Calculated properties

Compound & Symmetry & Method & Calculated band gap [eV] \\
\hline
AlSe & #160 & HSE12s & 1.83 \\